Simulation summary

Compound & Case & Theory & Remark & Result \\
\hline
bare amorphous InGaZnO$_{4}$ substrate & C atom (in CH3; bonded to 3 H, and to In of the surface) of reacted ZnMe2 (split into CH3Zn (on O) and CH3 (on In)), coverage = 0.86/nm2 & r²SCAN ΔSCF on r²SCAN+rVV10 geometries & its lab check passed, but had no case like this; one small patch, and a learned potential made the glass; other products may be lower & C 1s BE (vs. E$_{vac}$ of the adsorbate-free surface, one-point calibration to experiment) 289.62 eV \\
splitting of surface-bound SiH$_{2}$OCH(CH$_{2}$N(CH$_{3}$)$_{2}$)(CH$_{3}$) into surface-bound SiHOCH(CH$_{2}$N(CH$_{3}$)$_{2}$)(CH$_{3}$) and one hydrogen adatom on the Ni-terminated (100) face of δ-phase Ni$_{2}$Si (unit cell with b < a < c) & - & harmonic transition-state theory on RPBE//rev-vdW-DF2 & - & base-10 logarithm of the forward reaction rate constant in s⁻¹ at 200 °C 9.1; base-10 logarithm of the forward reaction rate constant in s⁻¹ at 300 °C 9.8; base-10 logarithm of the forward reaction rate constant in s⁻¹ at 400 °C 10.3; base-10 logarithm of the per-site reverse rate constant in s⁻¹ at 300 °C and unit coverages 11.4 \\
Ru(CH3C(O)CC(CH3)O)(acac)(CO)2 adsorbed on Ru/Si-terminated CsCl-type RuSi(110) & acac: acetylacetonate & rev-vdW-DF2 & this method missed its lab check & E$_{f}$ (vs. Ru(s), CH$_{4}$(g), H$_{2}$O(g), H$_{2}$(g)) 12.92 eV \\
initially clean amorphous Al$_{2}$O$_{3}$ after adsorption of 0.9 HF/nm² & 1.11 nm² surface cell & r²SCAN+rVV10 & a rebuilt layer, which a real surface needn't reach; one patch of a glass that a learned potential made & number of broken back bonds per cell 1 \\
ligand substitution [Co(H$_{2}$O$_{2}$)(O$_{2}$)(H$_{2}$O)$_{4}$]⁺ + HO$_{2}$⁻ → [Co(HO$_{2}$)(H$_{2}$O$_{2}$)(O$_{2}$)(H$_{2}$O)$_{3}$] + H$_{2}$O in aqueous solution & ligand, in any protonation state: peroxide & r²SCAN-D4/SMD//B3LYP-D4 with no outer waters & the same calculation in ωB97M-V/SMD missed its lab check; the method's mean absolute error on like measurements is 8.8 log units; a ligand is largely a radical, so the oxidation state is only formal & log10 of the association constant at 25 °C 13.2 \\
amorphous HfO$_{2}$ surface bearing 6.7 OH groups per nm² & reaction O-H* + HfCp2Me2 → O-Hf(C5H5)Me2* + CpH (HfCp2Me2 = bis(cyclopentadienyl)dimethylhafnium) at a full inhibitor layer of butanethiol (bound by BuSH + OH* → C4H9S* + H2O; 3.3 per nm²), less one molecule per cell,, 1.19 nm² periodic slab, gas held at 10 Pa & transition-state theory on r²SCAN+rVV10 & not checked against measurements; one patch of a glass that a learned potential made; with estimated vibrations & log10(ν / s⁻¹) of the reaction out of the adsorbed state at 250 °C 11.3; log k (base 10, k in s⁻¹) for the surface reaction from the adsorbed state at 250 °C 0.2 \\
SiOCH, modeled as methylated amorphous SiO$_{2}$ with 2.8 Si-CH$_{3}$ and 1.4 OH per nm² & reaction O-H* + Ru(chd)(CO)3 → O-Ru(CO)3(chd·H)* (Ru(chd)(CO)3 = tricarbonyl(1,3-cyclohexadiene)ruthenium) at a full inhibitor layer of (dimethylamino)trimethylsilane (bound by SiMe3(NMe2) + H* → SiC3H9* + C2H7N; 0.7 per nm²), 1.45 nm² periodic slab, gas held at 10 Pa & transition-state theory on r²SCAN+rVV10 & not checked against measurements; from a constrained structure, not a true saddle; one patch of a glass that a learned potential made; the final products' energy is unknown; the slab may have a lower form; with estimated vibrations & log10 of the net rate per site in s⁻¹ at 150 °C, ignoring competing reactions -43.3; log10 of the net rate per site in s⁻¹ at 250 °C, ignoring competing reactions -35.5; log10 of the net rate per site in s⁻¹ at 350 °C, ignoring competing reactions -30.2 \\
the reaction Mo(PF3)3* → Mo(PF3)2* + PF3* on Si-terminated tetragonal MoSi2(112) & - & rev-vdW-DF2 & this method missed its lab check & activation energy from the adsorbed reactant 0.89 eV \\